First-principles data

Q: What does r²SCAN+rVV10 shifted to the HSE06 gap give for TlThSe2Cl (space group P21/m)?
A: The E_onset (direct absorption, α = 1/μm) is 3.10 eV, the calculated optical absorption onset relative to Eg is 0.44 eV, the E_onset (direct absorption, α = 10/μm) is 3.50 eV, the direct-transition absorption coefficient α(589 nm) is 0.00 per μm and the ideal solar cell efficiency for a 0.5 μm thick absorber with direct absorption only is 3.5 %.

Task: estimate the r²SCAN+rVV10 shifted to the HSE06 gap result for C12H12Br3N2Sb (space group P-1).
Answer: E_onset (direct absorption, α = 1/μm) 3.49 eV, calculated optical absorption onset relative to Eg 0.14 eV, E_onset (direct absorption, α = 10/μm) 4.08 eV, direct-transition absorption coefficient α(589 nm) 0.00 per μm and ideal solar cell efficiency for a 0.5 μm thick absorber with direct absorption only 1.2 %

Task: estimate the r²SCAN shifted to the HSE06 gap result for LaAg(SO4)2 (space group P-1).
Answer: E_onset (direct absorption, α = 1/μm) 6.08 eV, calculated optical absorption onset relative to Eg 0.12 eV, E_onset (direct absorption, α = 10/μm) 7.54 eV, direct-transition absorption coefficient α(589 nm) 0.00 per μm and ideal solar cell efficiency for a 0.5 μm thick absorber with direct absorption only 0.0 %

Q: What does r²SCAN+rVV10 shifted to the HSE06 gap give for C18H12N4O4 (space group P-1)?
A: The E_onset (direct absorption, α = 1/μm) is 4.07 eV, the calculated optical absorption onset relative to Eg is 0.03 eV, the E_onset (direct absorption, α = 10/μm) is 4.27 eV, the direct-transition absorption coefficient α(589 nm) is 0.00 per μm and the ideal solar cell efficiency for a 0.5 μm thick absorber with direct absorption only is 0.0 %.

Task: estimate the r²SCAN+U shifted to the HSE06 gap result for Zn2MnTaO6 (space group P1).
Answer: E_onset (direct absorption, α = 1/μm) 3.07 eV, calculated optical absorption onset relative to Eg 0.33 eV, E_onset (direct absorption, α = 10/μm) 4.06 eV, direct-transition absorption coefficient α(589 nm) 0.00 per μm and ideal solar cell efficiency for a 0.5 μm thick absorber with direct absorption only 3.2 %

Task: estimate the r²SCAN shifted to the HSE06 gap result for Mg5SeS4 (space group I4/mmm).
Answer: E_onset (direct absorption, α = 1/μm) 4.67 eV, calculated optical absorption onset relative to Eg 1.16 eV, E_onset (direct absorption, α = 10/μm) 5.32 eV, direct-transition absorption coefficient α(589 nm) 0.00 per μm and ideal solar cell efficiency for a 0.5 μm thick absorber with direct absorption only 0.0 %

Task: estimate the r²SCAN+rVV10 shifted to the HSE06 gap result for Y(NH3)5(BH4)3 (space group P63).
Answer: E_onset (direct absorption, α = 1/μm) 6.62 eV, calculated optical absorption onset relative to Eg 0.18 eV, E_onset (direct absorption, α = 10/μm) 6.89 eV, direct-transition absorption coefficient α(589 nm) 0.00 per μm and ideal solar cell efficiency for a 0.5 μm thick absorber with direct absorption only 0.0 %

Q: What does r²SCAN shifted to the HSE06 gap give for BaCoOS (space group Cmcm)?
A: The E_onset (direct absorption, α = 1/μm) is 3.33 eV, the calculated optical absorption onset relative to Eg is 0.21 eV, the E_onset (direct absorption, α = 10/μm) is 3.53 eV, the direct-transition absorption coefficient α(589 nm) is 0.00 per μm and the ideal solar cell efficiency for a 0.5 μm thick absorber with direct absorption only is 2.1 %.

Task: estimate the r²SCAN shifted to the HSE06 gap + SOC result for CsPb2IF4 (space group P4/mmm).
Answer: E_onset (direct absorption, α = 1/μm) 3.00 eV, calculated optical absorption onset relative to Eg 0.21 eV, E_onset (direct absorption, α = 10/μm) 3.94 eV, direct-transition absorption coefficient α(589 nm) 0.00 per μm and ideal solar cell efficiency for a 0.5 μm thick absorber with direct absorption only 4.2 %

Task: estimate the r²SCAN shifted to the HSE06 gap result for Ca2CmNbO6 (space group Pc).
Answer: E_onset (direct absorption, α = 1/μm) 5.13 eV, calculated optical absorption onset relative to Eg 0.20 eV, E_onset (direct absorption, α = 10/μm) 5.31 eV, direct-transition absorption coefficient α(589 nm) 0.00 per μm and ideal solar cell efficiency for a 0.5 μm thick absorber with direct absorption only 0.0 %

Q: What does r²SCAN+rVV10 shifted to the HSE06 gap give for C9H13Cl2N3O (space group P-1)?
A: The E_onset (direct absorption, α = 1/μm) is 2.97 eV, the calculated optical absorption onset relative to Eg is 0.17 eV, the E_onset (direct absorption, α = 10/μm) is 3.17 eV, the direct-transition absorption coefficient α(589 nm) is 0.00 per μm and the ideal solar cell efficiency for a 0.5 μm thick absorber with direct absorption only is 4.5 %.

Q: What does r²SCAN shifted to the HSE06 gap give for ZnInAlO4 (space group Cmcm)?
A: The E_onset (direct absorption, α = 1/μm) is 3.82 eV, the calculated optical absorption onset relative to Eg is 0.49 eV, the E_onset (direct absorption, α = 10/μm) is 5.09 eV, the direct-transition absorption coefficient α(589 nm) is 0.00 per μm and the ideal solar cell efficiency for a 0.5 μm thick absorber with direct absorption only is 0.2 %.

Task: estimate the r²SCAN+rVV10 shifted to the HSE06 gap result for C7H17NaO10 (space group P21).
Answer: E_onset (direct absorption, α = 1/μm) 6.60 eV, calculated optical absorption onset relative to Eg 0.07 eV, E_onset (direct absorption, α = 10/μm) 7.87 eV, direct-transition absorption coefficient α(589 nm) 0.00 per μm and ideal solar cell efficiency for a 0.5 μm thick absorber with direct absorption only 0.0 %

Task: estimate the r²SCAN shifted to the HSE06 gap + SOC result for YBiO2F2 (space group P-4m2).
Answer: E_onset (direct absorption, α = 1/μm) 3.83 eV, calculated optical absorption onset relative to Eg 1.10 eV, E_onset (direct absorption, α = 10/μm) 4.18 eV, direct-transition absorption coefficient α(589 nm) 0.00 per μm and ideal solar cell efficiency for a 0.5 μm thick absorber with direct absorption only 0.1 %

Task: estimate the r²SCAN+rVV10 shifted to the HSE06 gap result for C11H8N2S (space group P21).
Answer: E_onset (direct absorption, α = 1/μm) 3.76 eV, calculated optical absorption onset relative to Eg 0.06 eV, E_onset (direct absorption, α = 10/μm) 3.83 eV, direct-transition absorption coefficient α(589 nm) 0.00 per μm and ideal solar cell efficiency for a 0.5 μm thick absorber with direct absorption only 0.4 %

Q: What does r²SCAN shifted to the HSE06 gap + SOC give for Rb2CaI2Br2 (space group I4/mmm)?
A: The E_onset (direct absorption, α = 1/μm) is 4.79 eV, the calculated optical absorption onset relative to Eg is 0.07 eV, the E_onset (direct absorption, α = 10/μm) is 5.29 eV, the direct-transition absorption coefficient α(589 nm) is 0.00 per μm and the ideal solar cell efficiency for a 0.5 μm thick absorber with direct absorption only is 0.0 %.

Q: What does r²SCAN+rVV10 shifted to the HSE06 gap give for CsSrBr2Cl (space group P4/mmm)?
A: The E_onset (direct absorption, α = 1/μm) is 5.90 eV, the calculated optical absorption onset relative to Eg is 0.28 eV, the E_onset (direct absorption, α = 10/μm) is 6.64 eV, the direct-transition absorption coefficient α(589 nm) is 0.00 per μm and the ideal solar cell efficiency for a 0.5 μm thick absorber with direct absorption only is 0.0 %.

Q: What does r²SCAN shifted to the HSE06 gap give for ZnPdO3 (space group R-3)?
A: The E_onset (direct absorption, α = 1/μm) is 2.90 eV, the calculated optical absorption onset relative to Eg is 0.14 eV, the E_onset (direct absorption, α = 10/μm) is 3.16 eV, the direct-transition absorption coefficient α(589 nm) is 0.00 per μm and the ideal solar cell efficiency for a 0.5 μm thick absorber with direct absorption only is 5.4 %.

Q: What does r²SCAN shifted to the HSE06 gap give for K2PuF7 (space group C2/c)?
A: The E_onset (direct absorption, α = 1/μm) is 3.25 eV, the calculated optical absorption onset relative to Eg is 0.04 eV, the E_onset (direct absorption, α = 10/μm) is 4.07 eV, the direct-transition absorption coefficient α(589 nm) is 0.00 per μm and the ideal solar cell efficiency for a 0.5 μm thick absorber with direct absorption only is 2.2 %.

Task: estimate the r²SCAN shifted to the HSE06 gap result for Ra2ScO3F (space group I4mm).
Answer: E_onset (direct absorption, α = 1/μm) 5.26 eV, calculated optical absorption onset relative to Eg 0.36 eV, E_onset (direct absorption, α = 10/μm) 5.77 eV, direct-transition absorption coefficient α(589 nm) 0.00 per μm and ideal solar cell efficiency for a 0.5 μm thick absorber with direct absorption only 0.0 %

Q: What does r²SCAN+rVV10 shifted to the HSE06 gap give for Li3Tl3CdBr8 (space group R-3m)?
A: The E_onset (direct absorption, α = 1/μm) is 3.98 eV, the calculated optical absorption onset relative to Eg is 1.25 eV, the E_onset (direct absorption, α = 10/μm) is 4.28 eV, the direct-transition absorption coefficient α(589 nm) is 0.00 per μm and the ideal solar cell efficiency for a 0.5 μm thick absorber with direct absorption only is 0.1 %.

Task: estimate the r²SCAN+U shifted to the HSE06 gap result for CaZnMnF6 (space group P-31c).
Answer: E_onset (direct absorption, α = 1/μm) 6.27 eV, calculated optical absorption onset relative to Eg 1.11 eV, E_onset (direct absorption, α = 10/μm) 8.30 eV, direct-transition absorption coefficient α(589 nm) 0.00 per μm and ideal solar cell efficiency for a 0.5 μm thick absorber with direct absorption only 0.0 %

Q: What does r²SCAN shifted to the HSE06 gap give for high-pressure spodumene (LiAlSi2O6)?
A: The E_onset (direct absorption, α = 1/μm) is 8.00 eV, the calculated optical absorption onset relative to Eg is 0.45 eV, the E_onset (direct absorption, α = 10/μm) is 8.84 eV, the direct-transition absorption coefficient α(589 nm) is 0.00 per μm and the ideal solar cell efficiency for a 0.5 μm thick absorber with direct absorption only is 0.0 %.

Q: What does r²SCAN shifted to the HSE06 gap give for CsBa2(N3)5 (space group Pnma)?
A: The E_onset (direct absorption, α = 1/μm) is 5.41 eV, the calculated optical absorption onset relative to Eg is 0.22 eV, the E_onset (direct absorption, α = 10/μm) is 5.60 eV, the direct-transition absorption coefficient α(589 nm) is 0.00 per μm and the ideal solar cell efficiency for a 0.5 μm thick absorber with direct absorption only is 0.0 %.